DFT results

| Crystal | Functional | Remark | Reaction energy at infinite separation of the adsorbed species [eV] |
|---|---|---|---|
| conversion of surface-bound RuOF4 and BH2 into surface-bound RuOF3 and BH2F on Ru(0001) | r²SCAN+rVV10//rev-vdW-DF2 | this method puts whole depositions too far uphill; a bond is so stretched that an adsorbate may be little more than its pieces | -1.31 |
| breakdown of SiBr2(CH3)2 already adsorbed on molybdenum (110) into SiBr2CH3* and CH3* | optB88-vdW//rev-vdW-DF2 | not checked against measurements | -0.11 |